First-principles data

1. Pb2Si6C7Ge (space group P3m1): optB88-vdW (remark: doubtful: it includes the strain energy of another functional's geometry) ΔEf 0.42 eV/atom